DFT results

Y$_{6}$Cu$_{2}$AlIn$_{3}$ (I4mm, tetragonal); DFT-LDA; mean density of states in a window of roughly ±0.4 eV centred on E$_{F}$ 0.729 states/eV per atom
GaAl$_{7}$N$_{8}$ (Cmmm, orthorhombic), biaxially strained by -2% in the (001) plane; r²SCAN; calculated energy band gap 4.37 eV